Al(111)-supported Bi4 cluster, lowest in energy among the flat-lying isomers by r2SCAN+rVV10 => shortest intracluster Bi–Bi distance 3.17 Å, d_min(Al_surf) 2.77 Å, net spin magnetisation of the cluster by Hirshfeld partitioning 0.0 μB, energy to detach the cluster from the support with its shape held frozen (positive if bound) 7.16 eV